Calculated properties

formula & symmetry & system & method & remark & surface energy γ [J/m2] \\
\hline
nisbite (nickel diantimonide) & - & (010) surface plane, slab thickness = 6.4 Å & SevenNet-l3i5 (machine-learned potential) & - & 0.6 \\
NiFe & R3̄m & (101̄0) surface plane, slab thickness = 5.7 Å & EAM (force field) & - & 1.8 \\
In₂PSb & R3m & (112̄0) surface plane, slab thickness = 6.7 Å & PBE & - & 0.4 \\
GeSiO₄ & I4₁md & (110) surface plane, slab thickness = 6.5 Å & LDA & doubtful: it includes the strain energy of another functional's geometry & 1.4 \\
calcium cyanamide & R3̄m & (112̄0) surface plane, slab thickness = 5.6 Å & PBE & - & 0.7 \\
tungsten diphosphide & Cmc2₁ & (010) surface plane, slab thickness = 11.1 Å & PET-OMat-S (machine-learned potential) & - & 1.2 \\
Na₃Li₃Cl₄I₂ & P2/m & (110) surface plane, slab thickness = 10.4 Å & PBE & doubtful: it includes the strain energy of another functional's geometry & 0.3 \\
Co₃Pd & Imm2 & (100) surface plane, slab thickness = 7.7 Å & MACE-MPA-0 (machine-learned potential) & - & 2.0 \\
corundum-type indium oxide & - & (0001) surface plane, slab thickness = 4.8 Å & PBEsol & - & 1.2 \\
Hf2ZrCN2 & P-3m1 & (10-10) surface, 11.3 Å film & MACE-MPA-0 (machine-learned potential) & - & 2.7 \\
ZrPtGe₂ & Pmn2₁ & (100) surface plane, slab thickness = 4.1 Å & PBE & - & 1.1 \\
HfNiSi & F-43m & (110) surface, 4.0 Å film & PBEsol & - & 2.4 \\
Sn2GeSeTe2 & P3m1 & (11-20) surface, 4.3 Å film & PBEsol & - & 0.3 \\
CuSn₄ & Ccce & (110) surface plane, slab thickness = 5.5 Å & PBEsol & - & 0.5 \\
hexagonal zinc sulfide & - & (101̄0) surface plane, slab thickness = 13.1 Å & PBEsol & - & 0.5 \\
aluminum antimonide & F4̄3m & (110) surface plane, slab thickness = 8.7 Å & PBE & - & 0.5 \\